First-principles data

HgMnTe2 [P3m1], on the lattice of HgZnTe2 by DFT (PBEsol) => net moment 1.22 μB per atom
LuI3O9 [P21/c] by CHGNet 0.3.0 (machine-learned potential) => shear modulus (Hill average) 9.57 GPa, Young's modulus (Hill average) 23.83 GPa, Poisson's ratio (Hill average) 0.245, longitudinal speed of sound in a polycrystal 2.253 km/s, transverse speed of sound in a polycrystal 1.309 km/s, elastic Debye temperature 171.6 K
potassium vanadium selenide (KVSe2) [P63/mmc] by DFT (PBEsol) => shear modulus (Hill average) 40.62 GPa, Young's modulus (Hill average) 99.85 GPa, elastic constant C11 112.4 GPa, elastic constant C12 38.79 GPa, elastic constant C13 27.91 GPa
intermetallic ZrTi2Nb6 [C2/m] by SOGGA11 (remark: doubtful: it relaxed to a cell whose proportions differ from the given one's by over 8%) => volume 18.4 Å³ per atom
lanthanum palladium oxide (La2Pd2O7) [Fd-3m] by r2SCAN+rVV10 => energy of formation -2.07 eV per atom
lithium niobate-type MgTiO3, uniaxial strain ε = +1.5% along [1-100] by DFT (PBEsol) => hole mass (harmonic mean over directions) 1.933 m_e, energy relative to the unstrained cell 1.672 meV/atom, uniaxial stress, positive in tension 3.485 GPa
intermetallic Co3In2 [P4/mmm] by MACE-MPA-0 (machine-learned potential) (remark: without LO-TO splitting) => top optical phonon 211 cm⁻¹
Sc4Ge2N [I4/mmm] by PET-OMat-S (machine-learned potential) => bulk modulus 95 GPa
PbMg2Zn2SeTe4 [Cm] by PET-OMat-S+D3(BJ) (machine-learned potential) => volume 30.2 Å³ per atom
yttrium lutetium nitride (YLuN2) [P-3m1], +1.2% biaxial strain parallel to (0001) by DFT (PBEsol) => energy relative to the unstrained cell 4.655 meV/atom, mean in-plane stress, positive in tension 4.638 GPa
ZrSnSi4CGe5 [R3] by DFT (PBEsol) => theoretical band gap 0.00 eV
scandium titanium cadmium antimonide (Sc2Ti2CdSb) [I4mm] by BLYP (remark: doubtful: it includes the strain energy of another functional's geometry) => energy of formation -0.28 eV per atom